Computed values

Crystal & Space group & Method & Remark & Energy relative to the R-3c phase [meV atom⁻¹] \\
\hline
ilmenite-type LN & R-3, rhombohedral & RPBE & doubtful: it includes the strain energy of another functional's geometry & -29.43 \\